{"formula": "MgO (magnesia)", "case": "native O interstitial (O_i), in the q = 0 charge state", "xc": "r²SCAN", "remark": "such values missed their lab check", "initial-state O 1s binding-energy shift from the perfect crystal (one atom 0.0 Å from the defect's centre) [eV]": 1.62, "initial-state O 1s binding-energy shift from the perfect crystal (one atom 1.4 Å from the defect's centre) [eV]": 1.62, "initial-state O 1s binding-energy shift from the perfect crystal (mean over 3 atoms 2.5 Å from the defect's centre) [eV]": -0.23, "initial-state O 1s binding-energy shift from the perfect crystal (mean over 4 atoms 3.0 Å from the defect's centre) [eV]": 0.09, "initial-state O 1s binding-energy shift from the perfect crystal (mean over 3 atoms 3.7 Å from the defect's centre) [eV]": -0.23}
{"formula": "a bilayer of α-In2Se3-type Ga2S3 (fourfold side down) in AbBcA AcCbA stacking", "case": "sites lettered from the bottom, anions in capitals", "xc": "LDA", "remark": "not checked against measurements", "energy relative to AbBcA BaAcB stacking [meV per unit cell]": 58.80, "interlayer spacing between the facing atomic planes [Å]": 3.726, "electrostatic potential step (vacuum above minus below) [mV]": -2982.0}
{"formula": "rhombohedral germanium monotelluride", "case": "Mg substitutional on Ge (Mg_Ge)", "xc": "DD-RSH-CAM", "remark": "this method missed its lab check", "only stable charge [e]": 0.00}
{"formula": "a-HfO2 (6.7 OH/nm²)", "case": "tetrakis(dimethylamido)hafnium adsorbed on a full inhibitor layer of methoxytrimethylsilane (bound by SiMe3(OMe) + H* → SiC3H9* + CH4O; 2.5 per nm²), less one molecule per cell,, cell footprint 1.19 nm²", "xc": "optB88-vdW//r²SCAN+rVV10", "remark": "not checked against measurements; one patch of a glass that a learned potential made", "molecular adsorption energy (negative if bound) [eV]": -1.26}
{"formula": "Si(100)-(2×1), with one H on each dimer atom, then modified (H replaced by F: 3.4 per nm²)", "case": "recoil ejection of SiF from the surface, kick along the outward normal to the group SiF as a whole, which has 3 Si-Si bonds to the surface and whose Si lies 1.51 Å below the highest atom, 1.18 nm² cell at 0 K, one trajectory after a recoil of 8.689 eV", "xc": "r²SCAN molecular dynamics", "kinetic energy of the SiF along the normal (at 8.8 fs) [eV]": 7.70, "kinetic energy of the SiF along the normal (at 19.3 fs) [eV]": 5.39, "kinetic energy of the SiF along the normal (at 29.8 fs) [eV]": 3.58, "kinetic energy of the SiF along the normal (at 44.8 fs) [eV]": 2.54, "kinetic energy of the SiF along the normal (at 61.3 fs) [eV]": 2.02, "kinetic energy of the SiF along the normal (at 79.3 fs) [eV]": 1.48}
{"formula": "a-SiO2 with 4.1 OH/nm²", "case": "reaction O-H* + Si(OMe)4 → O-Si(OMe)3* + MeOH (first ligand exchange), cell cross-section 1.45 nm² parallel to the surface", "xc": "HSE06-D3(BJ)//r²SCAN+rVV10", "remark": "r2SCAN+rVV10 missed its lab check on barriers; a higher saddle may lie on the way; one patch of a glass that a learned potential made", "activation barrier (from the adsorbed state) [eV]": 1.49, "transition-state energy (relative to the separated reactants) [eV]": 0.12, "reverse barrier (from the adsorbed products) [eV]": 1.00}
{"formula": "gas-phase reaction SnH3(OiPr) → SnH3 + OiPr", "xc": "ωB97M-V//PBE0-D3(BJ)", "remark": "not checked against measurements", "bond dissociation enthalpy at 298 K [kJ/mol]": 323.9, "Gibbs energy of reaction at 298 K and 1 bar [kJ/mol]": 276, "Gibbs energy of reaction at 500 K and 1 bar [kJ/mol]": 242, "Gibbs energy of reaction at 700 K and 1 bar [kJ/mol]": 209}
{"formula": "β-Si3N4(0001) with 6.0 NH2 and 6.0 NH per nm²", "case": "C atom (in C8H10O2Ru; bonded to 3 H and C; one of 2 alike) of the adsorbed product of the step Ru(dmbd)(CO)3 → Ru(dmbd)(CO)2* + CO (dmbd = 2,3-dimethylbutadiene), coverage 0.67 per nm²", "xc": "r²SCAN+rVV10", "remark": "the product may have lower forms", "shortest bond length C-H [Å]": 1.09, "longest bond length C-H [Å]": 1.10, "bond length C-C [Å]": 1.50, "height above the adsorbate-free surface's top heavy atom [Å]": 4.3}